DFT (LDA) gives Mg2Ga10B3N3P12 (space group Cm) (far pair) a calculated largest energy gap near the Fermi level of 0.416 eV and a calculated E$_{gap}$ (HOMO-LUMO) of 0.000 eV.
PET-MAD-S 1.6 (machine-learned potential) predicts that Ta$_4$GaSe$_4$S$_4$ (space group No. 216) has a ν$_{VRH}$ of 0.334, a v$_L$ (polycrystal) of 3.671 km/s, a speed of sound (shear waves, polycrystal) of 1.831 km/s and a Debye temperature from elastic wave velocities of 220.6 K.
DFT (r2SCAN) gives the (100) surface of Cu2GeSe2Te (space group Imm2) (8.1 Å film) a mean nearest-neighbour (NN) spacing of 2.394 Å, a geometric slab thickness excluding atomic radii of 6.693 Å and a minimum interatomic distance of 2.322 Å.
DFT (PBEsol) predicts that double perovskite La$_2$NiPtO$_6$ has a largest on-site spin moment of 1.431 Bohr magnetons.
hybrid DFT (HSE06) gives a neutral Ir vacancy (site 1 of 3) in Ca2Ir5B4 (space group Fmmm) (44-atom cell, from the pure elements) (remark: doubtful: it includes the strain energy of another functional's geometry) a defect formation enthalpy ΔH$_f$ of 3.14 eV.
hybrid DFT (HSE06) gives the (100) TaZn$_8$ surface (space group No. 139) (d$_{slab}$ = 8.2 Å) a mean density of states in a window of roughly ±0.2 eV centred on E$_F$ of 0.358 states/eV per atom.
PET-OMAD-S (machine-learned potential) predicts that Pd$_8$In (space group No. 139) (remark: without LO-TO splitting) has a top zone-centre optical mode of 197 1/cm.
DFT (r2SCAN) gives neutral V$_{\mathrm{Se}}$ (next to 1 As) in a sheet of AsSe$_2$ (supercell of 30 atoms) (remark: doubtful) an E$_{vac}$ − E$_{VBM}$ of 5.21 eV.
vdW-DF-C09 predicts that Y$_2$ZnAl (space group No. 225) (remark: doubtful: it includes the strain energy of another functional's geometry) has a heat of formation of -0.42 eV atom⁻¹.
hybrid DFT (HSE06) gives the (11$\bar{2}$0) Mo$_4$InGeC$_2$ surface (space group No. 187) (d$_{slab}$ = 4.7 Å) (remark: doubtful: it includes the strain energy of another functional's geometry) a surface energy of 2.12 J/m^2.
hybrid DFT (HSE06) gives CuAsTe$_3$ (space group No. 36) a calculated direct gap E$_g$,dir of 0.513 eV.
DFT (PBEsol) predicts that the (110) surface of ZrPd4Zn5 (space group P4/mmm) (6.5 Å film) has an E$_{vac}$ − E$_F$ of 4.56 eV.
DFT (PBEsol) gives Zr$_{\mathrm{Sc}}$ in LaScZn$_4$ (space group No. 216) (1 of 4 replaced) a mean density of states in a window of roughly ±0.4 eV centred on E$_F$ of 0.724 states/eV per atom.
r2SCAN+rVV10 predicts that Y$_2$PdAg (space group No. 123) has a heat of formation of -0.61 eV atom⁻¹.
DFT (r2SCAN) gives TlMnAlF$_6$ (space group No. 149) a largest on-site spin moment of 4.435 Bohr magnetons.
vdW-DF2 predicts that La$_2$Au$_4$AgGa$_3$ (space group No. 21) has a mean density of states in a window of roughly ±0.4 eV centred on E$_F$ of 0.608 states/eV per atom.
PET-OMAD-S (machine-learned potential) gives neutral Zn$_{\mathrm{Si}}$ in Y$_3$PdZn$_3$Si$_2$ (space group No. 157) (pure-element reservoirs, 27-atom supercell) a defect formation enthalpy ΔH$_f$ of 1.19 eV.
N12 predicts that the (110) AuCu$_2$ surface (space group No. 139) (d$_{slab}$ = 8.6 Å) has a calculated VBM–CBM gap of 0.00 eV.
rVV10 gives Bi$_{\mathrm{Se}}$ (site 2 of 3) in Hf$_2$Se$_3$Te (space group No. 6) (1 of 12 replaced) a mean density of states in a window of roughly ±0.4 eV centred on E$_F$ of 0.299 states/eV per atom.
DFT (PBEsol) gives a slab model of the (110) surface of NbCu$_2$ (film thickness ~10 Å, {100}-oriented with respect to the parent cubic axes, Ru in place of the outermost Cu) a mean density of states in a window of roughly ±0.2 eV centred on E$_F$ of 0.843 states/eV per atom.
hybrid DFT (HSE06) predicts that Sb$_{\mathrm{Se}}$ (site 4 of 4) in Mg$_3$Pb$_4$S$_3$Se$_4$ (space group No. 8) (1 of 12 replaced) has a substitutional energy of 2.47 eV.
rMS-RPBEl predicts that Zr$_3$Sc$_3$Sn$_2$ (space group No. 69) has a mean density of states in a window of roughly ±0.4 eV centred on E$_F$ of 1.227 states/eV per atom and an enthalpy of mixing ΔH$_{mix}$ from the Pm$\bar{3}$m end members Sc$_3$Sn and Zr$_3$Sn of 10.56 meV per atom.
DFT (PBEsol) gives Y3Sc2In3N8 (space group Cm) a calculated largest energy gap near the Fermi level of 0.979 eV and a calculated E$_{gap}$ (HOMO-LUMO) of 0.979 eV.
rVV10 predicts that a two-dimensional (2D) nanosheet of MgGeF$_4$ (space group No. 1) (2-layer stack) has a harmonic mean of the directional hole effective masses of 2.467 mₑ.